DFT results

Calculations on CdHg3SeTe3 in Amm2 with PBEsol+D3(BJ) (remark: without LO-TO splitting) yield a top optical phonon of 172 cm-1. Calculations on MoVS2Se2 in P3m1, no. 156 (at p = 1 GPa) with rVV10 yield a net moment of 0.1 μB/atom. Calculations on MgGeN2 in I-42d, no. 122 with PBEsol yield an elastic Debye temperature of 619.1 K. With HSE06, we obtain for ordered In0.25Al0.75 in C2/m, no. 12 an energy of formation of 0.1 eV/atom. Calculations on GeSi4C4Sn in P3m1 with HSE06 yield a lowest optical phonon at the zone centre (negative if imaginary) of 61.24 cm⁻¹. Calculations on Pd3In in Pm-3m, no. 221 (-1.6% [110] uniaxial strain) with HSE06 (remark: without LO-TO splitting) yield a top optical phonon of 199 cm-1. With r2SCAN, we obtain for Cd2MgS2Te in Imm2, no. 44 a density of 4.413 g/cm³, a mean distance to the nearest neighbour of 2.570 Å, a lattice constant a of 4.299 Å, a lattice constant b of 4.311 Å, a lattice constant c of 17.91 Å and a mean distance from the Mg site to its 4 nearest neighbours of 2.621 Å. With HSE06, we obtain for PdNb2Se6 in C2/m a density of states within about 0.2 eV of the Fermi level of 0.128 states/eV per atom. With rigid-ion Morse (force field), we obtain for Sn3SiO8 in Immm a volume of 11 Å³/atom. Calculations on TiTaP in Pmmn, no. 59 with PBEsol yield a lowest optical phonon at the zone centre (negative if imaginary) of 127.0 cm⁻¹. Calculations on Al3BN4 in P-43m, no. 215 (at p = 3 GPa) with RS-DDH yield a calculated smallest direct gap of 5.169 eV. Calculations on ZnN6 in C2, no. 5 with MS2 yield a calculated band gap of 4.2 eV.